Computed values

At the HSE06 ΔSCF on r²SCAN+rVV10 geometries level, a C atom (in C4H15HfN2O3Si; bonded to 3 H and N; C-N 1.47 Å; one of 3 alike) of the adsorbed product of the step Hf-O-H* + SiH(NMe2)3 → Hf-O-SiH(NMe2)2* + HNMe2 (earlier: HfCl4 binds at O-H and loses Cl as HCl, then H2O replaces the grafted group's Cl with OH, releasing HCl (three times)) on OH-terminated α-cristobalite SiO2(101) bearing 4.9 single Si–OH groups per square nanometer (areal coverage of 0.61 per square nanometer) (remark: not checked against measurements; the product may have lower forms) shows a core-level C 1s binding-energy shift (relative to C bonded to 3 H and N in gaseous SiH(NMe2)3) of 0.67 eV.